Q: What does DFT-r2SCAN give for Pd₆CuAs (I4/mmm)?
A: The B_0 is 173 GPa.

Q: What does r2SCAN+rVV10 shifted to the HSE06 gap give for BaAg₂Se₂ (I4/mmm)?
A: The long-wavelength limit of the optical refractive index n_∞ is 2.80, the high-frequency dielectric constant is 7.85, the 589 nm refractive index is 3.33, the optical anisotropy Δn in the long-wavelength limit is 0.308, the 589 nm birefringence is 0.475 and the energy at which direct absorption first reaches 1 per micrometre is 1.75 eV.

Task: estimate the r2SCAN+rVV10 result for Rb₄PdO₂ (R-3m).
Answer: m_e* 0.98 m₀

Task: estimate the DFT-r2SCAN result for SrAuGa2Al (Imm2).
Answer: G-modulus 38.6 GPa, modulus of elasticity 98.1 GPa, Poisson ratio (ν) 0.27, density 7.14 g/cm^3, bulk modulus −V(∂P/∂V) 70.8 GPa and universal anisotropy factor A_U 0.31

Task: estimate the DFT-r2SCAN result for Li₃Tl₃PtO₈ (R-3m).
Answer: energy above the convex hull 32 meV atom⁻¹, E_coh 3.80 eV/atom, density 8.60 g/cm^3 and formation energy E_f calculated with spin–orbit coupling (SOC) -1.158 eV/atom

Task: estimate the DFT-r2SCAN result for Fe₂P₃Se (Pm).
Answer: resistivity–mean free path product along the worst axis 114 ×10⁻¹⁶ Ω m² and spin polarisation of the current 7 %

Q: What does DFT-r2SCAN give for TiAgZn₆ (P4/mmm) (remark: metallic, and in good metals electrons carry most of the heat)?
A: The Pugh's ratio B/G is 2.18, the speed of longitudinal sound waves is 4.68 km/s, the shear wave velocity is 2.50 km/s, the average sound velocity is 2.79 km/s, the Debye temperature (Θ_D) is 339 K and the minimum lattice contribution to the thermal conductivity is 0.90 W/m·K.

Task: estimate the DFT-r2SCAN result for Gd₃Al₄AmO₁₂ (Pm).
Answer: electron effective mass m_n* (density of states) 5.1 m₀, CB effective density of states at room temperature 2.9e+20 cm^-3, separation between the lowest conduction band and the next one of the same spin 1.98 eV, energy separation to the opposite-spin conduction band minimum 2.13 eV, hole effective mass m_p* 18 m₀ and DOS effective mass m*_DOS (holes) 5.8 m₀

Task: estimate the r2SCAN+rVV10 result for CeMgCl₆ (C2/m).
Answer: mean net atomic charge of Ce from Bader analysis 2.22 e, mean net atomic charge of Mg from Bader analysis 1.74 e and mean net atomic charge of Cl from Bader analysis -0.66 e

Q: What does DFT-r2SCAN give for MgHf₂O₅ (Cmcm)?
A: The electron effective mass m_n* (density of states) is 0.64 m₀, the CB effective density of states at room temperature is 1.3e+19 cm^-3, the CB1–CB2 separation is 0.17 eV, the hole effective mass m_p* is 1.3 m₀, the DOS effective mass m*_DOS (holes) is 3.1 m₀ and the VB effective density of states at room temperature is 1.3e+20 cm^-3.

Q: What does r2SCAN+rVV10 give for Sr₂CaAg₃Bi₄ (P-4m2)?
A: The real part of the dielectric constant at a wavelength of 633 nm is 11 and the imaginary dielectric function ε_2(633 nm) is 14.

Task: estimate the DFT-r2SCAN result for ordered LaPd₂Sb₁.₅As₀.₅ (P-4m2).
Answer: 5d orbital population per La atom (occupied states) 2.1, barycentre of the filled part of the La 5d band referenced to the Fermi energy -2.53 eV, 4f orbital population per La atom (occupied states) 0.2, barycentre of the filled part of the La 4f band referenced to the Fermi energy -1.77 eV, 4d orbital population per Pd atom (occupied states) 9.3 and barycentre of the filled part of the Pd 4d band referenced to the Fermi energy -3.54 eV

Q: What does DFT-r2SCAN give for La2MgNi3Ge4 (P-4m2)?
A: The 5d-projected local density of states at the Fermi level per eV per lanthanum atom is 0.46, the 4f-projected local density of states at the Fermi level per eV per lanthanum atom is 0.085, the 3d-projected local density of states at the Fermi level per eV per nickel atom is 0.57, the 4s-projected local density of states at the Fermi level per eV per germanium atom is 0.042 and the 4p-projected local density of states at the Fermi level per eV per germanium atom is 0.32.

Task: estimate the DFT-r2SCAN result for CoRh₂Ga₈ (C2/m).
Answer: reflectance at 450 nm 50 %, reflectance at 550 nm 50 %, reflectance at 633 nm 49 % and reflectance at 650 nm 49 %

Task: estimate the DFT-r2SCAN result for sodium phosphide (P6₃cm).
Answer: NN Na–P separation 2.85 Å

Q: What does DFT-r2SCAN give for ordered Hf₀.₇₅Zr₀.₂₅Sb₀.₅P₀.₅ (P3m1)?
A: The NN Hf–P separation is 2.57 Å, the NN Zr–P separation is 2.60 Å and the NN Hf–Sb separation is 2.93 Å.

Task: estimate the r2SCAN+rVV10 result for C₁₆H₁₉BrO₃ (P-1).
Answer: 2p orbital population per C atom (occupied states) 2.8, VBM-referenced center of mass of the occupied C 2p partial DOS -4.47 eV, 1s orbital population per H atom (occupied states) 0.7, VBM-referenced center of mass of the occupied H 1s partial DOS -4.70 eV, 2p orbital population per O atom (occupied states) 4.5 and VBM-referenced center of mass of the occupied O 2p partial DOS -3.46 eV

Q: What does DFT-r2SCAN give for SrNi₃Sn₂ (P6₃/mmc)?
A: The formation enthalpy is -0.31 eV/atom.

Q: What does r2SCAN+rVV10 give for RbTlZn₂Cl₆ (C2/c)?
A: The 4p orbital population per Rb atom (occupied states) is 6.0, the VBM-referenced center of mass of the occupied Rb 4p partial DOS is -8.71 eV, the 6s orbital population per Tl atom (occupied states) is 1.9, the VBM-referenced center of mass of the occupied Tl 6s partial DOS is -2.65 eV, the 6p orbital population per Tl atom (occupied states) is 0.7 and the 3d orbital population per Zn atom (occupied states) is 10.

Q: What does DFT-r2SCAN give for Ba5RhAu (C2/c)?
A: The mean Bader atomic volume of barium is 48.6 Å^3, the mean Bader atomic volume of rhodium is 45.0 Å^3 and the mean Bader atomic volume of gold is 54.7 Å^3.

Task: estimate the DFT-r2SCAN result for Y₅ZnS₄ (I4/m).
Answer: 4d-projected local density of states at the Fermi level per eV per yttrium atom 0.45, 3d-projected local density of states at the Fermi level per eV per zinc atom 0.010 and 3p-projected local density of states at the Fermi level per eV per sulfur atom 0.066

Task: estimate the DFT-r2SCAN result for Sr₃Pd₇Cu₂ (R-3m).
Answer: resistivity–mean free path product along the worst axis 38.4 ×10⁻¹⁶ Ω m²

Q: What does DFT-r2SCAN give for Ba3Pd3Sn (Cmcm) (remark: metallic, and in good metals electrons carry most of the heat)?
A: The Pugh's ratio B/G is 3.04, the speed of longitudinal sound waves is 2.98 km/s, the shear wave velocity is 1.43 km/s, the average sound velocity is 1.60 km/s, the Debye temperature (Θ_D) is 155 K and the minimum lattice contribution to the thermal conductivity is 0.34 W/m·K.

Q: What does DFT-r2SCAN give for NiCu₅Ga₂ (Pbam)?
A: The width of the hyperbolic region is 0.00 eV and the average interband dielectric loss factor ε″ over the 800–2500 nm band is 29.